DFT results

| formula | system | functional | remark | energy change on moving the solute from an interstitial site in bulk Ru to the segregation site [eV] |
|---|---|---|---|---|
| N at the symmetric [1-210] tilt grain boundary with (20-21) boundary plane in hcp Ru | solute in its most stable interstitial site, area per solute 0.72 nm² | DFT (r2SCAN) | this method missed its lab check | -1.26 |